HSE predicts that Ge₂HfRh₃ [P6₃/mmc] (remark: doubtful: it includes the strain energy of another functional's geometry) has an E_form of -0.98 eV atom⁻¹. HSE predicts that Se substituting for Te in Pd5Ag2Te [I4mm] (1 in 4) has a density of states within about 0.4 eV of the Fermi energy of 0.306 states/eV per atom. r²SCAN predicts that Co₄Ge₄NbZr₂ [Imm2] has an average bond length from Zr to its 6 closest atoms of 2.766 Å. TASK gives the Ag₂CdSeSiTe₃ (010) surface [Cm] (d_slab = 4.4 Å) an ionisation energy of 5.36 eV. r2SCAN+SOC gives a substitutional platinum impurity at the tin site (Pt_Sn) in cobalt distannide [I4/mcm] (1/16 substitution) a density of states within about 0.4 eV of the Fermi energy of 0.614 states/eV per atom. GGA-PBEsol predicts that Ge₂NiSr [R-3m] has a density of states within about 0.2 eV of the Fermi energy of 0.333 states/eV per atom and a ⟨v_F⟩ of 6.640 10⁵ m/s. HSE gives Zn substituting for Mg in Sr2MgAg [P4/mmm] (1 in 8) a density of states within about 0.4 eV of the Fermi energy of 0.710 states/eV per atom. SevenNet-l3i5 (machine-learned potential) predicts that Fe₃GaTa₂ [P6₃/mmc] has a softest optical mode frequency at q = 0 (negative if unstable) of 42.79 cm^-1. rev-vdW-DF2 predicts that CuGe₂P₃ [Imm2] (remark: doubtful: it includes the strain energy of another functional's geometry) has an E_form of -0.08 eV atom⁻¹. LDA gives Cu₄Ga₆Y [P-6m2] a density of states within about 0.4 eV of the Fermi energy of 0.303 states/eV per atom. BEEF-vdW gives the NZr₂ (101) surface [I4₁/amd] (d_slab = 8.1 Å) (remark: doubtful: it includes the strain energy of another functional's geometry) a surface formation energy of 2.18 J m⁻². HSEsol gives CdHgMgS₄Zn [I-4] an average volume per atom of 22.7 A^3/atom. N12 predicts that Mg2NbIr [F-43m] has an effective mass of electrons of 0.23 m_e. SOGGA gives a substitutional scandium impurity at the niobium site (Sc_Nb) in NbSi₂Ta₂ [P4/mbm] (1/6 substitution) a density of states within about 0.4 eV of the Fermi energy of 0.510 states/eV per atom. HSE gives Cd substituting for Cu in YScAgCu [P4mm] (1 in 8) a substitution energy E_sub of -0.04 eV. HSE predicts that the (100) surface of K2PtAs2 [Cmcm] (12.6 Å film) has an ionisation energy of 2.57 eV. r2SCAN+D3(BJ)-ATM+SOC gives the (010) surface of CuPdBiSe3 [P212121] (7.9 Å film) (remark: doubtful: it includes the strain energy of another functional's geometry) a surface formation energy of 0.69 J m⁻². LDA gives C₇Ge [Cm] an effective mass of electrons of 0.41 m_e. r2SCAN+SOC predicts that the GePtSc (001) surface [Pnma] (d_slab = 3.7 Å) has a density of states within about 0.2 eV of the Fermi energy of 0.603 states/eV per atom. r2SCAN+SOC predicts that the (110) surface of ZrPtPdIn [F-43m] (6.9 Å film) (remark: doubtful: it includes the strain energy of another functional's geometry) has a surface formation energy of 1.39 J m⁻². EV93 predicts that the (10-10) surface of BaMn3As3 [P63/m] (15.0 Å film) has a density of states within about 0.2 eV of the Fermi energy of 0.889 states/eV per atom, a spin polarization ratio near the Fermi energy of 54.89 % and a maximum local spin moment of 0.684 μB. optPBE-vdW predicts that Al₄Ge₃Mn₄Si [I4mm] (remark: doubtful: it includes the strain energy of another functional's geometry) has an enthalpy of mixing ΔH_mix from the P4/nmm end members MnAlGe and MnAlSi of 2.645 meV per atom. r²SCAN predicts that Co₇CuTa₃Ti [P3m1] (remark: doubtful) has a density of states within about 0.4 eV of the Fermi energy of 1.046 states/eV per atom, a spin polarization ratio near the Fermi energy of -8.11 % and a maximum local spin moment of 1.609 μB. LDA predicts that Ag₃AsK₃Sb [R3m] has an enthalpy of mixing ΔH_mix from the R-3m end members K₃Ag₃Sb₂ and K₃Ag₃As₂ of 4.159 meV per atom.